First-principles data

HSE06 gives a (100) film of ZnHgS2 (approximately 10 Å thick, indexed in the ordered unit cell, with Te on the outermost S sites) an ionization energy of 5.9 eV.
HSE06 gives a neutral In vacancy (next to 3 Ag, 6 In, 1 Ni and 1 Pd) in PdNi2Ag3In9 (P3m1) (45-atom cell) a density of states within about 0.4 eV of the Fermi level of 0.262 states/eV per atom.
r²SCAN gives a (100)-oriented surface of SnCu2Sc2 (Cmmm) (8.3 Å thick film) a mean distance to the nearest neighbour of 2.585 Å, a distance between the film's outermost nuclei of 6.200 Å and a shortest distance between two atoms of 2.431 Å.
r²SCAN gives a (110)-oriented surface of IrSr2 (Fm-3m) (7.6 Å thick film) a surface energy of 0.7 J/m2.
LAK predicts that Bi_{Ta} in pyrochlore Ta2Ca2O7 (site fraction 1/8) (remark: doubtful: it includes the strain energy of another functional's geometry) has a substitution energy of 8.6 eV.
PBEsol gives Ga substituting for Cd (site 1 of 3) in Cd3Zn3Se2Te4 (P3m1) (1 in 12) a calculated gap between filled and empty levels of 0.000 eV.
SOGGA11 predicts that Hg2CdSe3 (Cc) has a formation energy of -0.4 eV/atom.
r²SCAN gives neutral V_{Ta} (next to 1 Nb, 8 Ru, 4 Ta and 1 Ti) in Ru6Nb3Ta2Ti (I4mm) (24 atoms per supercell) a mean outward shift of the defect site's first shell of neighbours of -0.007 Å and a largest shift of a host atom of 0.133 Å.
r²SCAN+SOC predicts that BaPd3Ge (Imma) has a density of states within about 0.4 eV of the Fermi level of 0.399 states/eV per atom.
r²SCAN+D3(BJ) predicts that the (010) surface of CaMg3Zn (P21/m) (8.5 Å film) (remark: doubtful: it includes the strain energy of another functional's geometry) has a surface energy of 0.9 J/m2.
HSE06 gives Ti2Zr2N3 (C2/m) a density of states within about 0.2 eV of the Fermi level of 0.374 states/eV per atom.
r²SCAN+D3(BJ) gives a sheet of VTeSe4 (P-1) (1-layer) an ionization energy of 5.2 eV.
r²SCAN+D3(BJ)-ATM predicts that a (101)-oriented surface of ZnCu2I4 (I-42m) (21.3 Å thick film) has a surface energy of 0.2 J/m2.
HSE06 predicts that Na_{Zn} in SnZnCu2S4 (I-4) (site fraction 1/4) (remark: doubtful: it includes the strain energy of another functional's geometry) has a substitution energy of 1.0 eV.
HSE06 gives Si_{C} in hexagonal WC (25% Si-doped) a density of states within about 0.4 eV of the Fermi level of 0.173 states/eV per atom.
mBEEF predicts that Ge_{Ga} (site 4 of 4) in Ga2S3 (Cm) (site fraction 1/12) has a net spin moment of the cell of 1 μB and a largest spin moment on one atom of 0.200 μB.